Compound & Symmetry & System & Theory & Remark & Result \\
\hline
rhombohedral Sn2NaAgI6 & R3, #146 & - & r2SCAN meta-GGA & - & me* 0.46 m_e \\
tetragonal Rh2LaSi2N & I4/mmm, #139 & biaxially strained by +1.5% in the (100) plane & r²SCAN+SOC & - & density of states within about 0.2 eV of the Fermi energy 0.347 states/eV per atom; E(ε) − E(0) 6.219 meV per atom; mean biaxial stress (tension positive) 4.132 GPa \\
MnRuP4 & P2/m & - & SevenNet-l3i5 (machine-learned potential) & without LO-TO splitting & top zone-centre optical mode 415 1/cm \\
SiP & P-3m1 & +2% biaxial strain in the (0001) plane, other dimensions held & DFT-LDA & - & E(ε) − E(0) 9.897 meV per atom; mean biaxial stress (tension positive) 3.946 GPa \\
PdPt & R-3m & - & PET-OMat-S (machine-learned potential) & - & wavenumber of the lowest-lying optical phonon at the Brillouin zone centre (negative if imaginary) 49.34 1/cm \\
K2SrOsO6 & Fm-3m & - & DFT (PBEsol) & - & E_f -1.72 eV per atom \\
trigonal Al2CuPt2 & P3m1, #156 & - & MS-PBEl & - & density of states within about 0.2 eV of the Fermi energy 0.453 states/eV per atom \\
hexagonal GaPt2Sc & P6_3/mmc, #194 & - & PET-OMat-S (machine-learned potential) & - & E_f -1.01 eV per atom \\